{"formula": "I4/mmm Sr4P2O(110) on a Fm-3m PbSe(110) substrate, fit 2", "xc": "r2SCAN+rVV10", "work of separation W_sep [J/m^2]": 0.981, "closest atomic contact across the interface [Å]": 2.33, "interface dipole Δ [eV]": -2.36}